* low-density non-crystalline InGaZnO$_{4}$ (mass density 5.24 g/cm³), Zn atom (bonded to 4 O; 3.06 Å from the defect) at an O vacancy (charge +2; the missing O was bonded to 2 In and 2 Zn; nearest metals Zn at 2.3 Å, In at 2.5 Å, Zn at 3.1 Å, Ga at 3.3 Å and In at 3.3 Å): LAK on r2SCAN geometries (remark: such values missed their lab check; a learned potential made the glass) ⁶⁷Zn quadrupole coupling C_Q (eQV_zz/h) -33.1 MHz
* amorphous indium gallium zinc oxide with an atomic ratio of In:Ga:Zn = 1:1:4, Zn atom (bonded to 5 O; 3.28 Å from the defect) at interstitial H (charge -1; as H on metal; nearest metals Zn at 1.7 Å, Zn at 1.8 Å, Zn at 2.2 Å, Zn at 2.7 Å and Zn at 2.9 Å): r2SCAN (remark: such values missed their lab check; a learned potential made the glass; usually not the lowest form at this charge) ⁶⁷Zn quadrupole coupling C_Q (eQV_zz/h) -18.9 MHz, EFG asymmetry parameter η 0.48
* amorphous In-Zn oxide (In:Zn = 1:3), Zn atom (bonded to 3 O and 1 H; to 4 O without the defect; 1.72 Å from the defect) at an O vacancy holding one H (charge +1; as H on metal; the missing O was bonded to 1 In and 3 Zn; nearest metals Zn at 2.0 Å, Zn at 2.0 Å, In at 2.4 Å, Zn at 2.4 Å and Zn at 3.2 Å): LAK on r2SCAN geometries (remark: such values missed their lab check; a learned potential made the glass) ⁶⁷Zn quadrupole coupling C_Q (eQV_zz/h) 16.5 MHz
* amorphous Ga-Zn mixed oxide with a molar Ga-to-Zn ratio of 1:5, Zn atom (bonded to 4 O at 1.91 to 2.06 Å) (the higher in coupling of 2 such), defect-free, quenched sample 2: LAK on r2SCAN geometries (remark: such values missed their lab check; a learned potential made the glass) ⁶⁷Zn quadrupole coupling C_Q (eQV_zz/h) 23.9 MHz